Simulation summary

formula; space group; system; theory; remark; result
monoclinic hafnia; -; defect pair of F substituting for O and F substituting for O, charge -2, on the O site with 3 Hf at 2.04 to 2.14 Å, atom: F with 4 Hf at 2.25 to 2.67 Å, 1 F at 2.29 Å and 5 O at 2.49 to 2.71 Å, part of the defect; r2SCAN; -; Bader charge of F (ground state) -0.83 e
amorphous Al₂O₃ bearing 7.2 fluorine atoms per square nanometer; -; F atom (bonded to B) of intact adsorbed BF3, adsorption density 0.90 nm⁻²; r2SCAN on r2SCAN+rVV10 geometries; "one small patch, and a learned potential made the glass; the surface is metastable, as it has a lower form; a bond of the surface opens"; "Bader charge of F (ground state) -0.82 e; Bader charge of F (with the core hole, counting its charge) 0.01 e; adsorbate's gain of Bader electrons with the core hole (which overstates the charge transfer) 0.14"
InGaZnO4; P2/m; Al on Ga's site next to interstitial F, Ga and Zn ordered in rows, charge -1, atom: F with 1 Al at 1.82 Å, 2 Zn at 2.00 Å and 2 O at 2.27 Å, part of the defect; r2SCAN; -; Bader charge of F (ground state) -0.84 e
rhodium metal; Fm3̄m; F interstitial at the (111) coherent twin boundary; r2SCAN; -; "Bader charge of F (on the lowest site in the fault) -0.66 e; distance from F to its nearest atom (on the lowest site in the fault) 1.995 Å; Bader charge of F (far from the fault) -0.66 e; distance from F to its nearest atom (far from the fault) 1.992 Å; relaxation volume (far from the fault) 14.8 Å³"
Si(100)-2×1 surface saturated with H–Si–Si–OH dimers, all oriented the same way within a row; -; "F atom (in F4S, which has no bond to the surface; bonded to S; accepting an H bond from O; one of 2 alike) of reacted SF6 (split into F4S (with no bond to the surface) and 2 × F (on Si)), adsorption density 0.85 nm⁻²"; r2SCAN on r2SCAN+rVV10 geometries; other products may be lower; "Bader charge of F (ground state) -0.67 e; Bader charge of F (with the core hole, counting its charge) 0.02 e; adsorbate's gain of Bader electrons with the core hole (which overstates the charge transfer) 0.14; range of the initial-state F 1s shifts over the like atoms (highest less lowest) 0.70 eV"
NH₂-terminated AlN(0001) with NH₃ replacing NH₂ on one in four of the top Al atoms; -; "F atom (bonded to Al of the surface; accepting an H bond from N) of reacted XeF2 (split into Xe (with no bond to the surface), F (with no bond to the surface) and F (on Al)), adsorption density 1.00 nm⁻²"; r2SCAN on r2SCAN+rVV10 geometries; "the slab has an unscreened polarization field; other products may be lower"; "Bader charge of F (ground state) -0.88 e; Bader charge of F (with the core hole, counting its charge) -0.05 e; adsorbate's gain of Bader electrons with the core hole (which overstates the charge transfer) 0.13"
bare (001) surface of C54-TiSi₂; -; F atom (bonded to Mo) of intact adsorbed MoF6, adsorption density 0.64 nm⁻²; r2SCAN on r2SCAN+rVV10 geometries; "the thin slab distorts; the surface is metastable, as it has a lower form; partly dissociated, with a bond stretched by over 18%; at best metastable, as a reacted form is lower; a bond of the surface opens"; "Bader charge of F (ground state) -0.59 e; Bader charge of F (with the core hole, counting its charge) 0.03 e; adsorbate's gain of Bader electrons with the core hole (which overstates the charge transfer) 0.78"
2H-molybdenum disulphide; P6₃/mmc; F substituting for S, 2H polytype, at the measured lattice, charge +1, atom: F with 3 Mo at 2.21 Å and 1 S at 2.80 Å, part of the defect; r2SCAN; -; Bader charge of F (ground state) -0.71 e
clean (100) surface of germanium with p(2×2) ordering of buckled dimers; -; "F atom (bonded to Ge of the surface; one of 2 alike) of reacted F2 (split into 2 × F (on Ge)), adsorption density 0.78 nm⁻²"; r2SCAN on r2SCAN+rVV10 geometries; other products may be lower; "Bader charge of F (ground state) -0.71 e; Bader charge of F (with the core hole, counting its charge) 0.00 e; adsorbate's gain of Bader electrons with the core hole (which overstates the charge transfer) 0.27; range of the initial-state F 1s shifts over the like atoms (highest less lowest) 0.12 eV"
zinc telluride; F4̄3m; F replacing Te at the coherent twin interface with (111) twin plane, ortho-twin, in the +1 charge state; r2SCAN; -; "Bader charge of F (on the site nearest the fault plane) -0.79 e; distance from F to its nearest atom (on the site nearest the fault plane) 2.005 Å; Bader charge of F (far from the fault) -0.79 e; distance from F to its nearest atom (far from the fault) 2.001 Å"
uncovered (111) face of copper; -; "F atom (bonded to Ta; F-Ta 1.84 Å) of intact adsorbed TaF5, adsorption density 1.14 nm⁻²"; r2SCAN on r2SCAN+rVV10 geometries; a charge-transfer final state, so the main line may lie higher; "Bader charge of F (with the core hole, counting its charge) 0.03 e; adsorbate's gain of Bader electrons with the core hole (which overstates the charge transfer) 0.79"
Mo₃Al; Pm3̄n; fluorine trapped by the molybdenum vacancy, F with 1 Al and 2 Mo neighbors; r2SCAN; -; "Bader charge of F -0.88 e; Bader volume of F 9.8 Å³"
bare (110) face of RuAl; -; F atom (bonded to Ti, and to Ru of the surface) of intact adsorbed TiF4, adsorption density 1.00 nm⁻²; r2SCAN on r2SCAN+rVV10 geometries; -; "Bader charge of F (ground state) -0.67 e; Bader charge of F (with the core hole, counting its charge) -0.02 e; adsorbate's gain of Bader electrons with the core hole (which overstates the charge transfer) 0.54"
Ni; Fm-3m; F migration by the interstitial mechanism, ferromagnetic, at the highest saddle for diffusion in three dimensions, F next to 6 Ni; RPBE; -; "Bader charge of F -0.73 e; Bader volume of F 7.8 Å³; magnetic moment of F 0.08 μB; change in total magnetic moment from the perfect crystal 0.1 μB"
gaseous phosphorus trifluoride (PF3); -; "F atom (bonded to P; one of 3 alike), isolated molecule"; r2SCAN on r2SCAN+rVV10 geometries; -; "Bader charge of F (ground state) -0.80 e; Bader charge of F (with the core hole, counting its charge) 0.00 e"
bare Ir(111); -; F atom (bonded to Ir of the surface) of the adsorbed product of the step MoF6 → MoF5* + F*, coverage 0.98 per nm²; r2SCAN on r2SCAN+rVV10 geometries; the product may have lower forms; "Bader charge of F (ground state) -0.56 e; Bader charge of F (with the core hole, counting its charge) 0.01 e; adsorbate's gain of Bader electrons with the core hole (which overstates the charge transfer) 0.51"